Calculated properties

## Hf2Ru2SiGe (P-6m2), 1 + 1 superlattice
MS-B86bl results
volume: 16.1 Å³ per atom

## V2SiGeO4 (R-3m, rhombohedral), 1 + 1 superlattice
r2SCAN meta-GGA results
density: 5.251 g/cm³
mean distance to the nearest neighbour: 1.929 Å
lattice constant a: 2.769 Å
lattice constant c: 38.08 Å
mean distance from Ge to its 2 nearest neighbours: 2.160 Å
mean distance from Si to its 2 nearest neighbours: 1.796 Å

## HfZrNi2Si2Ge2 (Pm, monoclinic), 2 + 2 superlattice
HSE06 hybrid DFT results
formation energy: -0.62 eV per atom

## cubic CaNbO3
HSE06 hybrid DFT results
density of states within about 0.4 eV of the Fermi level: 0.207 states/eV per atom

## ZnSiSb2 (I-42d, tetragonal)
HSE06 hybrid DFT results
density: 5.081 g/cm³
mean distance to the nearest neighbour: 2.602 Å
lattice constant a: 6.075 Å
lattice constant c: 11.94 Å
mean distance from Sb to its 4 nearest neighbours: 2.615 Å

## AgScS2 (I-42d, tetragonal)
MACE-MPA-0 (machine-learned potential) results
formation energy: -1.11 eV per atom

## BaSrHgSn (P4/mmm), 2 + 2 superlattice
r2SCAN meta-GGA results
density: 6.460 g/cm³
mean distance to the nearest neighbour: 3.528 Å
lattice constant a: 5.817 Å
lattice constant c: 16.54 Å
mean distance from Sr to its 8 nearest neighbours: 3.492 Å
mean distance from Ba to its 8 nearest neighbours: 3.648 Å

## CaIrPtSi2 (P4/nmm, tetragonal)
r2SCAN+SOC results
remark: doubtful: it includes the strain energy of another functional's geometry
formation energy: -1.02 eV per atom

## Cs2CaMgSb2 (P-4m2, tetragonal)
r2SCAN meta-GGA results
elastic constant C33: 27.80 GPa
elastic constant C44: 6.19 GPa
Poisson's ratio (Hill average): 0.273
longitudinal speed of sound in a polycrystal: 2.895 km/s
transverse speed of sound in a polycrystal: 1.618 km/s
elastic Debye temperature: 156.6 K

## Hf2Cu2SnSiP2 (P-4m2)
PET-MAD-S 1.6 (machine-learned potential) results
shear modulus (Hill average): 73.36 GPa
Young's modulus (Hill average): 185.1 GPa
elastic constant C11: 240.6 GPa
elastic constant C12: 97.03 GPa
elastic constant C13: 77.20 GPa
elastic constant C33: 192.6 GPa

## MoWCo8Pt2 (P-4m2, tetragonal), 1 + 1 superlattice
PET-OMat-S (machine-learned potential) results
shear modulus (Hill average): 89.81 GPa
Young's modulus (Hill average): 229.1 GPa
Poisson's ratio (Hill average): 0.276
longitudinal speed of sound in a polycrystal: 4.718 km/s
transverse speed of sound in a polycrystal: 2.625 km/s
elastic Debye temperature: 378.9 K

## Ni3GaTe2, two-dimensional (2D) nanosheet
rVV10 results
computed band gap: 0.00 eV